First-principles data

cuprostibite (Cu2Sb); PBEsol; density of states within about 0.4 eV of the Fermi level 0.294 states/eV per atom
Cr2CGe MAX phase, neutral H interstitial (H(i)), 32 atoms per supercell; LAK; density of states within about 0.4 eV of the Fermi level 0.833 states/eV per atom
Ga3Al3N5P (space group P3m1), S substituting for N (site 3 of 5), 1 in 15; PBEsol; density of states within about 0.4 eV of the Fermi level 0.136 states/eV per atom
monoclinic HfTi2VO8 (space group P2); PBEsol (remark: doubtful); density of states within about 0.4 eV of the Fermi level 0.267 states/eV per atom; spin polarisation near the Fermi level 90.05 %
tetragonal RhCuAl6 (space group P4/mmm), Fe substitutional on Al (Fe(Al)) (next to 9 Al and 4 Rh), 1 out of 24; r²SCAN (remark: doubtful); density of states within about 0.4 eV of the Fermi level 0.402 states/eV per atom
trigonal HfTi2 (space group P-3m1), neutral antisite Ti on the Hf sublattice (Ti(Hf)), 24 atoms per supercell; AM05 (remark: doubtful: the average over energy may be far from the value at the Fermi level itself, and can even change the other way); density of states within about 0.4 eV of the Fermi level 1.186 states/eV per atom
Al2NP (space group R-3m), neutral P-on-Al antisite, 28-atom cell; PBE; density of states within about 0.4 eV of the Fermi level 0.192 states/eV per atom
orthorhombic NiSi (space group Pmmn), neutral O interstitial (O(i)), 32 atoms per supercell; PBEsol; density of states within about 0.4 eV of the Fermi level 0.291 states/eV per atom
hexagonal CrSe(11-20) slab (space group P6_3/mmc), film 3.7 angstroms in thickness; PBEsol (remark: not the ground state); density of states within about 0.4 eV of the Fermi level 0.781 states/eV per atom; spin polarisation near the Fermi level 13.19 %; largest spin moment on one atom 2.660 μB
cubic ZrNi4Zn (space group F-43m), neutral Zr monovacancy (V(Zr)), 24 atoms per supercell; PBE; density of states within about 0.4 eV of the Fermi level 0.757 states/eV per atom
pyrite-type NiS2 (space group Pa-3); r²SCAN; density of states within about 0.4 eV of the Fermi level 0.695 states/eV per atom
In2NP (space group P3m1); LDA; density of states within about 0.4 eV of the Fermi level 0.120 states/eV per atom
hexagonal Sr4PtAu3As4 (space group P6_3/mmc), neutral interstitial Sr (Sr(i)), 24 atoms per supercell; PBE (remark: doubtful); density of states within about 0.4 eV of the Fermi level 0.228 states/eV per atom
Ti2Sn2S5Se3 (space group Pm); r2SCAN+D3(BJ); density of states within about 0.4 eV of the Fermi level 0.198 states/eV per atom
HfZrCN (space group P3m1), Mo substituting for Hf, 1 in 9; r²SCAN; density of states within about 0.4 eV of the Fermi level 0.285 states/eV per atom
TaMo3Se8, V substituting for Mo (site 2 of 3) in a sheet, 1 in 9; r²SCAN; density of states within about 0.4 eV of the Fermi level 0.410 states/eV per atom
rhombohedral CoCuSi4 (space group R-3m), Ge substitutional on Si (Ge(Si)) (10-fold site), biaxially strained by +4.5% in the (0001) plane ({111} in cubic notation), substituted fraction 1/16; PBEsol; density of states within about 0.4 eV of the Fermi level 0.343 states/eV per atom
Hf2ReS3Se3, nanosheet; SCAN (remark: doubtful); density of states within about 0.4 eV of the Fermi level 0.500 states/eV per atom
D019 Mg3Sn, neutral interstitial Mg (Mg(i)), 24 atoms per supercell; r²SCAN; density of states within about 0.4 eV of the Fermi level 0.335 states/eV per atom
hexagonal ZrMoN2 (space group P-6m2), O substitutional on N (O(N)), 1 out of 18; LDA; density of states within about 0.4 eV of the Fermi level 0.533 states/eV per atom
tetragonal Ru2Cu3Al5 (space group P4/mmm); r²SCAN (remark: doubtful); density of states within about 0.4 eV of the Fermi level 0.303 states/eV per atom
Hf3TiN4 (space group Pm-3m), neutral N vacancy (next to 4 Hf and 2 Ti), 32-atom cell; PBEsol; density of states within about 0.4 eV of the Fermi level 0.380 states/eV per atom
cubic CoFe (space group Pm-3m), neutral antisite Fe on the Co sublattice (Fe(Co)), 32 atoms per supercell; PBEsol; density of states within about 0.4 eV of the Fermi level 0.713 states/eV per atom; spin polarisation near the Fermi level -50.99 %; net spin moment of the cell 71.59 μB; largest spin moment on one atom 2.701 μB
monoclinic AgAl6 (space group C2/m), Pb substitutional on Al (Pb(Al)) (next to 2 Ag and 10 Al), with 8.33% lead; LDA; density of states within about 0.4 eV of the Fermi level 0.355 states/eV per atom
TaMoS4, neutral Ta monovacancy (V(Ta)) in a sheet, 36 atoms per supercell; PBEsol; density of states within about 0.4 eV of the Fermi level 0.546 states/eV per atom
hexagonal VReB4 (space group P-6m2), neutral B monovacancy (v(B)) (site 1 of 2), 24 atoms per supercell; PBEsol; density of states within about 0.4 eV of the Fermi level 0.354 states/eV per atom
trigonal ordered Si0.5Sn0.5 (space group P3m1); PBE; density of states within about 0.4 eV of the Fermi level 0.156 states/eV per atom
trigonal Hf2TiCN2 (space group P3m1), S substitutional on C (S(C)), 1 out of 4; optB88-vdW; density of states within about 0.4 eV of the Fermi level 0.313 states/eV per atom
hexagonal NbWO4 (space group P-6m2); LDA (remark: doubtful); density of states within about 0.4 eV of the Fermi level 0.324 states/eV per atom
tetragonal Hf4CN3 (space group I4/mmm), B substitutional on N (B(N)) (site 2 of 2), with 16.7% boron; PBEsol+SOC; density of states within about 0.4 eV of the Fermi level 0.235 states/eV per atom
orthorhombic Ti3TaSi8 (space group Amm2); revPBE; density of states within about 0.4 eV of the Fermi level 0.354 states/eV per atom
hexagonal ReB2; r²SCAN; density of states within about 0.4 eV of the Fermi level 0.200 states/eV per atom